Computed values

We ran r2SCAN0 on Mg₂RbAsS (I-4m2, No. 119) (on the lattice of RbCd2AsS) and found that its computed band gap Eg is 2.38 eV.